First-principles data

1. perovskite CaTiO3 with 1 Sc for Ti and 1 Ta for Ti in 8 formula units, lowest arrangement found, stress-free, space group P1, pseudocubic axes a ≤ b ≤ c, single domain at 0 K and fixed strain: r2SCAN+rVV10 with PBEsol's Born charges and ε∞ (remark: this method missed its lab check; the cell is polar, so this may be a frozen ferroelectric's response; r2SCAN+rVV10 overestimates undoped CaTiO3's permittivity) smallest principal value of the zero-frequency dielectric tensor 94.7, principal static dielectric constant ε_2 (ε_1 ≤ ε_2 ≤ ε_3) 134, highest principal value of the static permittivity tensor 158
2. rutile TiO2 with 2 Ti replaced by Sc and 1 oxygen vacancy in a supercell of 8 formula units, lowest arrangement found, (110) film clamped to the lattice of IrO2, space group Imm2, the ideal rutile cell's axes a ≤ b, single domain at 0 K and fixed strain: r2SCAN+rVV10 with PBEsol's Born charges and ε∞ (remark: this method missed its lab check; for one orientation of the dopants; undoped rutile TiO2 comes out much too soft) smallest principal value of the zero-frequency dielectric tensor 18.8, principal static dielectric constant ε_2 (ε_1 ≤ ε_2 ≤ ε_3) 40.4, highest principal value of the static permittivity tensor 54.2
3. Sc-doped anatase TiO2 with 2 Sc substituting for Ti and 1 oxygen vacancy per 8 formula units, lowest-energy config. found, stress = 0, SG P1, ideal anatase axes, a ≤ b, single domain, const. strain, T = 0 K: PBEsol (remark: the same calculation in r2SCAN+rVV10 missed its lab check; the anatase cell is probably only metastable; the anatase cell is partly reconstructed) smallest principal value of the zero-frequency dielectric tensor 15.3, principal static dielectric constant ε_2 (ε_1 ≤ ε_2 ≤ ε_3) 19.1, highest principal value of the static permittivity tensor 27.5
4. rutile-structured TiO2, monodomain epitaxial (111) film, misfit strain -2%, C2/m symmetry, a ≤ b in the ideal rutile setting, at 0 K and constant strain: r2SCAN+rVV10 with PBEsol's Born charges and ε∞ (remark: this method missed its lab check; functionals disagree on whether it's polar; undoped rutile TiO2 comes out much too soft) smallest principal value of the zero-frequency dielectric tensor 107, principal static dielectric constant ε_2 (ε_1 ≤ ε_2 ≤ ε_3) 175, highest principal value of the static permittivity tensor 660
5. rutile TiO2 supercell (8 formula units) with 1 La and 1 Sb substituting for Ti atoms, most stable of the configurations considered, sp. gr. C2, a ≤ b (ideal rutile axes), single domain at 0 K, cell fixed at its stress-free shape and volume: PBEsol (remark: the same calculation in r2SCAN+rVV10 missed its lab check; the rutile cell is partly reconstructed; functionals give different forms of the rutile cell; the cell is polar, so this may be a frozen ferroelectric's response; undoped rutile TiO2 comes out much too soft) smallest principal value of the zero-frequency dielectric tensor 20.6, principal static dielectric constant ε_2 (ε_1 ≤ ε_2 ≤ ε_3) 38.4, highest principal value of the static permittivity tensor 51.1
6. (001)-oriented SrTiO3/BaTiO3 perovskite superlattice, 3 and 1 cation planes in turn, stress-free, space group Pc, pseudocubic axes a ≤ b, single domain at 0 K and fixed strain: LDA (remark: the same calculation in r2SCAN+rVV10 missed its lab check; a very soft mode makes the permittivity uncertain normal to the layers; functionals disagree over twofold along one direction; the cell is polar, so this may be a frozen ferroelectric's response; its symmetry isn't settled; omits the quantum motion that keeps real SrTiO3 non-polar) smallest principal value of the zero-frequency dielectric tensor 250, principal static dielectric constant ε_2 (ε_1 ≤ ε_2 ≤ ε_3) 402, highest principal value of the static permittivity tensor 650
7. rutile TiO2, (111) film strained 25% of the way to the lattice of RhO2, space group Cmmm, the ideal rutile cell's axes a ≤ b, single domain at 0 K and fixed strain: LDA (remark: the same calculation in r2SCAN+rVV10 missed its lab check; undoped rutile TiO2 comes out much too soft) smallest principal value of the zero-frequency dielectric tensor 139, principal static dielectric constant ε_2 (ε_1 ≤ ε_2 ≤ ε_3) 268, highest principal value of the static permittivity tensor 334
8. rutile TiO2 with 1 Ti replaced by Sc and 1 O by F in a supercell of 8 formula units, Imm2 symmetry, lowest in energy of the configurations tested, zero-stress cell, axes as in ideal rutile (a ≤ b), single domain at constant strain and 0 K: PBEsol (remark: the same calculation in r2SCAN+rVV10 missed its lab check; undoped rutile TiO2 comes out much too soft) smallest principal value of the zero-frequency dielectric tensor 75.8, principal static dielectric constant ε_2 (ε_1 ≤ ε_2 ≤ ε_3) 105, highest principal value of the static permittivity tensor 161
9. TiO2 (rutile phase, 8-f.u. supercell, 1 Ti replaced with Sn), single-domain Cm film, coherent (110) epitaxy on MoO2, ideal rutile axes chosen so that a ≤ b, fixed-strain response at 0 K: LDA (remark: the same calculation in r2SCAN+rVV10 missed its lab check; the cell is polar, so this may be a frozen ferroelectric's response; undoped rutile TiO2 comes out much too soft) smallest principal value of the zero-frequency dielectric tensor 29.9, principal static dielectric constant ε_2 (ε_1 ≤ ε_2 ≤ ε_3) 69.2, highest principal value of the static permittivity tensor 71.8
10. Ruddlesden-Popper phase Sr4Ti3O10, (001) film at +2% biaxial strain, space group Aea2, the ideal Ruddlesden-Popper cell's axes a ≤ b, single domain at 0 K and fixed strain: PBEsol (remark: the same calculation in r2SCAN+rVV10 missed its lab check; the cell is polar, so this may be a frozen ferroelectric's response) smallest principal value of the zero-frequency dielectric tensor 30.5, principal static dielectric constant ε_2 (ε_1 ≤ ε_2 ≤ ε_3) 60.7, highest principal value of the static permittivity tensor 97.7
11. perovskite cell of 8 CaTiO3 units with co-substitution of 1 Ca by La and 1 Ti by Al, one SQS supercell relaxed to zero stress, P1 symmetry, a_pc ≤ b_pc ≤ c_pc, monodomain, fixed-strain response at T = 0 K: LDA (remark: the same calculation in r2SCAN+rVV10 missed its lab check; functionals disagree over twofold along one direction; r2SCAN+rVV10 overestimates undoped CaTiO3's permittivity) smallest principal value of the zero-frequency dielectric tensor 112, principal static dielectric constant ε_2 (ε_1 ≤ ε_2 ≤ ε_3) 134, highest principal value of the static permittivity tensor 157
12. perovskite-structured BaTiO3, monodomain R3m crystal, stress-free lattice, a ≤ b ≤ c in the pseudocubic frame, fixed-strain values at 0 K: LDA (remark: the same calculation in r2SCAN+rVV10 missed its lab check; the cell is polar, so this may be a frozen ferroelectric's response) smallest principal value of the zero-frequency dielectric tensor 53.8, principal static dielectric constant ε_2 (ε_1 ≤ ε_2 ≤ ε_3) 107, highest principal value of the static permittivity tensor 108
13. TiO2 (anatase, 8 f.u.) with Y on 2 of the Ti sites and 2 Li in interstitial positions, energetically most favorable arrangement found, stress-free cell (P-1), referred to ideal anatase axes with a ≤ b, mechanically clamped single-domain response at 0 K: LDA (remark: the same calculation in r2SCAN+rVV10 missed its lab check; the anatase cell is partly reconstructed) smallest principal value of the zero-frequency dielectric tensor 26.8, principal static dielectric constant ε_2 (ε_1 ≤ ε_2 ≤ ε_3) 31.2, highest principal value of the static permittivity tensor 54.6
14. perovskite-structured SrSnO3, (001) film, -1% epitaxial strain, P21/m phase, pseudocubic a ≤ b, monodomain, at constant strain and T = 0 K: r2SCAN+rVV10 with PBEsol's Born charges and ε∞ (remark: not checked against measurements) smallest principal value of the zero-frequency dielectric tensor 14.0, principal static dielectric constant ε_2 (ε_1 ≤ ε_2 ≤ ε_3) 15.3, highest principal value of the static permittivity tensor 17.3
15. perovskite YAlO3, stress-free, space group Pnma, pseudocubic axes a ≤ b ≤ c, single domain at 0 K and fixed strain: PBEsol smallest principal value of the zero-frequency dielectric tensor 16.3, principal static dielectric constant ε_2 (ε_1 ≤ ε_2 ≤ ε_3) 16.8, highest principal value of the static permittivity tensor 18.0
16. Sr-site-substituted SrTiO3 in the perovskite structure (3 Ba per 4 f.u.), lowest arrangement found, (001) film at +1% biaxial strain, space group Pmm2, pseudocubic axes a ≤ b, single domain at 0 K and fixed strain: LDA (remark: the same calculation in r2SCAN+rVV10 missed its lab check; for one orientation of the dopants; the cell is polar, so this may be a frozen ferroelectric's response; omits the quantum motion that keeps real SrTiO3 non-polar) smallest principal value of the zero-frequency dielectric tensor 43.7, principal static dielectric constant ε_2 (ε_1 ≤ ε_2 ≤ ε_3) 80.1, highest principal value of the static permittivity tensor 230
17. Be-alloyed rock-salt MgO containing 2 Be in place of Mg per 16 formula units, one quasi-random cell, (111) film at +2% biaxial strain, space group P1, pseudocubic axes a ≤ b ≤ c, single domain at 0 K and fixed strain: r2SCAN+rVV10 with PBEsol's Born charges and ε∞ (remark: this method missed its lab check; r2SCAN+rVV10 misses the rise in permittivity seen in real (Be,Mg)O films) smallest principal value of the zero-frequency dielectric tensor 9.77, principal static dielectric constant ε_2 (ε_1 ≤ ε_2 ≤ ε_3) 10.2, highest principal value of the static permittivity tensor 11.0
18. (Sc, Nb) co-doped CaTiO3 perovskite (1 Sc and 1 Nb on Ti sites per 8 f.u.), lowest-energy config. found, stress = 0, SG P1, pseudocubic a ≤ b ≤ c, single domain, 0 K, const. strain: r2SCAN+rVV10 with PBEsol's Born charges and ε∞ (remark: this method missed its lab check; a very soft mode makes the permittivity uncertain along one axis; the cell is polar, so this may be a frozen ferroelectric's response; r2SCAN+rVV10 overestimates undoped CaTiO3's permittivity) smallest principal value of the zero-frequency dielectric tensor 106, principal static dielectric constant ε_2 (ε_1 ≤ ε_2 ≤ ε_3) 246, highest principal value of the static permittivity tensor 411
19. perovskite-structured SrTiO3, (110) film clamped to the lattice of SrNbO3, space group Cc, pseudocubic axes a ≤ b, single domain at 0 K and fixed strain: r2SCAN+rVV10 with PBEsol's Born charges and ε∞ (remark: this method missed its lab check; the cell is polar, so this may be a frozen ferroelectric's response; omits the quantum motion that keeps real SrTiO3 non-polar) smallest principal value of the zero-frequency dielectric tensor 40.6, principal static dielectric constant ε_2 (ε_1 ≤ ε_2 ≤ ε_3) 75.6, highest principal value of the static permittivity tensor 121
20. Ruddlesden-Popper Sr5Ti4O13, stress-free, space group Ccce, the ideal Ruddlesden-Popper cell's axes a ≤ b, single domain at 0 K and fixed strain: r2SCAN+rVV10 with PBEsol's Born charges and ε∞ (remark: this method missed its lab check; a very soft mode makes the permittivity uncertain along one axis; functionals disagree over twofold along one direction; functionals disagree on whether it's polar; the soft mode is very sensitive to the pseudopotentials) smallest principal value of the zero-frequency dielectric tensor 48.5, principal static dielectric constant ε_2 (ε_1 ≤ ε_2 ≤ ε_3) 530, highest principal value of the static permittivity tensor 610
21. rutile TiO2 with 2 Lu for Ti and 1 O vacancy in 8 formula units, lowest arrangement found, stress-free, space group Imm2, the ideal rutile cell's axes a ≤ b, single domain at 0 K and fixed strain: PBEsol (remark: the same calculation in r2SCAN+rVV10 missed its lab check; undoped rutile TiO2 comes out much too soft) smallest principal value of the zero-frequency dielectric tensor 14.7, principal static dielectric constant ε_2 (ε_1 ≤ ε_2 ≤ ε_3) 39.7, highest principal value of the static permittivity tensor 49.4
22. Y-doped anatase TiO2 with 2 Y substituting for Ti and 1 oxygen vacancy per 12 formula units, lowest-energy config. found, stress = 0, SG P1, ideal anatase axes, a ≤ b, single domain, const. strain, T = 0 K: LDA (remark: the same calculation in r2SCAN+rVV10 missed its lab check; the cell is polar, so this may be a frozen ferroelectric's response) smallest principal value of the zero-frequency dielectric tensor 20.9, principal static dielectric constant ε_2 (ε_1 ≤ ε_2 ≤ ε_3) 35.5, highest principal value of the static permittivity tensor 45.6
23. Ruddlesden-Popper phase Sr3Ti2O7, monodomain I4/mmm phase under (001) epitaxial strain of +0.5%, referred to ideal Ruddlesden-Popper axes a ≤ b, fixed-strain response at 0 K: PBEsol (remark: the same calculation in r2SCAN+rVV10 missed its lab check) smallest principal value of the zero-frequency dielectric tensor 28.2, principal static dielectric constant ε_2 (ε_1 ≤ ε_2 ≤ ε_3) 412, highest principal value of the static permittivity tensor 459
24. TiO2 in the anatase structure with 1 interstitial Zn accompanying 1 Zn-for-Ti substitution per 8 formula units, lowest-energy config. found, stress = 0, SG P1, ideal anatase axes, a ≤ b, single domain, const. strain, T = 0 K: PBEsol (remark: the same calculation in r2SCAN+rVV10 missed its lab check; the cell is polar, so this may be a frozen ferroelectric's response) smallest principal value of the zero-frequency dielectric tensor 25.0, principal static dielectric constant ε_2 (ε_1 ≤ ε_2 ≤ ε_3) 43.8, highest principal value of the static permittivity tensor 67.4
25. TiO2 (rutile phase, 8-f.u. supercell, 1 Ti replaced with Ge), (101) film coherently strained to RuO2, space group P-1, ideal rutile axes, single domain, T = 0 K, constant strain: LDA (remark: the same calculation in r2SCAN+rVV10 missed its lab check; undoped rutile TiO2 comes out much too soft) smallest principal value of the zero-frequency dielectric tensor 99.1, principal static dielectric constant ε_2 (ε_1 ≤ ε_2 ≤ ε_3) 131, highest principal value of the static permittivity tensor 159
26. Sr-alloyed rock-salt MgO containing 2 Sr in place of Mg per 16 formula units, one quasi-random cell, stress-free, space group Fmmm, pseudocubic axes a ≤ b ≤ c, single domain at 0 K and fixed strain: PBEsol (remark: the same calculation in r2SCAN+rVV10 missed its lab check; r2SCAN+rVV10 misses the rise in permittivity seen in real (Be,Mg)O films) smallest principal value of the zero-frequency dielectric tensor 15.3, principal static dielectric constant ε_2 (ε_1 ≤ ε_2 ≤ ε_3) 18.5, highest principal value of the static permittivity tensor 20.0
27. perovskite SrTiO3 with 4 Ba for Sr in 8 formula units, one quasi-random cell, (001) film at +2% biaxial strain, space group Ama2, pseudocubic axes a ≤ b, single domain at 0 K and fixed strain: r2SCAN+rVV10 with PBEsol's Born charges and ε∞ (remark: this method missed its lab check; for one orientation of the dopants; the cell is polar, so this may be a frozen ferroelectric's response; omits the quantum motion that keeps real SrTiO3 non-polar) smallest principal value of the zero-frequency dielectric tensor 28.4, principal static dielectric constant ε_2 (ε_1 ≤ ε_2 ≤ ε_3) 52.5, highest principal value of the static permittivity tensor 108
28. rutile TiO2 with 7 Ge for Ti in 8 formula units, one quasi-random cell, stress-free, space group Immm, the ideal rutile cell's axes a ≤ b, single domain at 0 K and fixed strain: PBEsol (remark: the same calculation in r2SCAN+rVV10 missed its lab check; undoped rutile TiO2 comes out much too soft) smallest principal value of the zero-frequency dielectric tensor 14.6, principal static dielectric constant ε_2 (ε_1 ≤ ε_2 ≤ ε_3) 19.6, highest principal value of the static permittivity tensor 25.0
29. rutile TiO2 with 1 Ti replaced by Ca and 2 O by F in a supercell of 16 formula units, most stable of the configurations considered, sp. gr. P1, a ≤ b (ideal rutile axes), single domain at 0 K, cell fixed at its stress-free shape and volume: PBEsol (remark: the same calculation in r2SCAN+rVV10 missed its lab check; the rutile cell can't hold a distortion that may lower it; undoped rutile TiO2 comes out much too soft) smallest principal value of the zero-frequency dielectric tensor 68.0, principal static dielectric constant ε_2 (ε_1 ≤ ε_2 ≤ ε_3) 234, highest principal value of the static permittivity tensor 345
30. rutile TiO2 with 1 Ti replaced by Ca and 2 O by F in a supercell of 8 formula units, most stable of the configurations considered, sp. gr. P1, a ≤ b (ideal rutile axes), single domain at 0 K, cell fixed at its stress-free shape and volume: PBEsol (remark: the same calculation in r2SCAN+rVV10 missed its lab check; the cell is polar, so this may be a frozen ferroelectric's response; undoped rutile TiO2 comes out much too soft) smallest principal value of the zero-frequency dielectric tensor 57.3, principal static dielectric constant ε_2 (ε_1 ≤ ε_2 ≤ ε_3) 76.4, highest principal value of the static permittivity tensor 78.1
31. rutile-type TiO2 with 1 substitutional Bi on the Ti sublattice and 1 interstitial H per 8-formula-unit cell, most stable of the configurations considered, sp. gr. P1, a ≤ b (ideal rutile axes), single domain at 0 K, cell fixed at its stress-free shape and volume: LDA (remark: the same calculation in r2SCAN+rVV10 missed its lab check; the cell is polar, so this may be a frozen ferroelectric's response; undoped rutile TiO2 comes out much too soft) smallest principal value of the zero-frequency dielectric tensor 31.7, principal static dielectric constant ε_2 (ε_1 ≤ ε_2 ≤ ε_3) 70.1, highest principal value of the static permittivity tensor 79.9
32. rutile TiO2 supercell (8 formula units) with 1 In and 1 Sb substituting for Ti atoms, stress-free monoclinic cell (Cm), most stable ordering examined, axes of the rutile prototype with a ≤ b, constant-strain values for one domain at 0 K: PBEsol (remark: the same calculation in r2SCAN+rVV10 missed its lab check; the cell is polar, so this may be a frozen ferroelectric's response; undoped rutile TiO2 comes out much too soft) smallest principal value of the zero-frequency dielectric tensor 43.0, principal static dielectric constant ε_2 (ε_1 ≤ ε_2 ≤ ε_3) 111, highest principal value of the static permittivity tensor 155